{"compound": "trigonal In3Pd2", "space_group": "P-3m1, no. 164", "system": "Nb-for-Pd substitution (Nb_Pd), 5.56% Nb-doped", "method": "PBEsol", "density of states within about 0.4 eV of the Fermi level [states/eV per atom]": 0.351}
{"compound": "tetragonal Bi5AuCa8", "space_group": "I-4, no. 82", "system": "neutral vacant Ca site (Va_Ca) (site 1 of 2), calculated in a cell of 28 atoms", "method": "PBEsol", "calculated gap between filled and empty levels [eV]": 0.000}
{"compound": "(001)-oriented orthorhombic Ni5Pd2Co surface", "space_group": "Immm, no. 71", "system": "t_film = 15.0 Å", "method": "BEEF-vdW", "remark": "doubtful: it includes the strain energy of another functional's geometry", "surface energy [J/m²]": 1.89}
{"compound": "trigonal CV2", "space_group": "P-3m1, no. 164", "system": "Au-for-vanadium substitution (Au_V), 1/18 substitution", "method": "vdW-DF-cx", "density of states within about 0.4 eV of the Fermi level [states/eV per atom]": 0.580}
{"compound": "orthorhombic barium manganese fluoride (BaMnF4)", "space_group": "Cmc21, no. 36", "method": "PBEsol+DMFT", "remark": "not the ground state", "largest lasting moment of a d shell in the paramagnet [μB]": 4.918, "largest instantaneous moment of a d shell [μB]": 4.926}
{"compound": "orthorhombic Zn4Se3Te", "space_group": "Pmm2, no. 25", "system": "Sb-for-Te substitution (Sb_Te), 1/4 substitution", "method": "rVV10", "substitution energy [eV]": 1.30}
{"compound": "InGaAl2B2As6", "space_group": "Pm", "method": "r2SCAN", "mean electron mass [electron masses]": 0.27}
{"compound": "(11-20)-oriented rhombohedral ScYSe2 surface", "space_group": "R3m, no. 160", "system": "t_film = 5.7 Å", "method": "HSE06", "density of states within about 0.2 eV of the Fermi level [states/eV per atom]": 0.461}
{"compound": "tetragonal ScLa2Te2S2", "space_group": "I4/mmm, no. 139", "method": "MACE-MPA-0 (machine-learned potential)", "shear modulus (Hill average) [GPa]": 32.69, "Young's modulus (Hill average) [GPa]": 83.41, "elastic constant C11 [GPa]": 123.5, "elastic constant C12 [GPa]": 34.14, "elastic constant C13 [GPa]": 31.55, "elastic constant C33 [GPa]": 116.5}
{"compound": "LaRu2B2", "space_group": "Fddd", "system": "(010) surface, 6.8 Å film", "method": "PET-OMAD-S (machine-learned potential)", "surface energy [J/m²]": 1.86}
{"compound": "trigonal NiLaO6I", "space_group": "P312, no. 149", "method": "PBEsol", "elastic constant C44 [GPa]": 57.91, "largest spin moment on one atom [μB]": 1.554, "Poisson's ratio (Hill average)": 0.335, "longitudinal speed of sound in a polycrystal [km/s]": 5.855, "transverse speed of sound in a polycrystal [km/s]": 2.917, "elastic Debye temperature [K]": 411.6}
{"compound": "monoclinic Ga2Ni3La2", "space_group": "P21/m, no. 11", "system": "neutral vacant Ni site (Va_Ni) (6-fold site), pure-element reservoirs, 28-atom supercell", "method": "r2SCAN", "defect formation energy [eV]": 0.96}